PBE predicts that monoclinic Hf3Zr2C2N3 in Cm (-1.5% (100) biaxial strain) has a mean atomic volume of 12.0 Å^3/atom.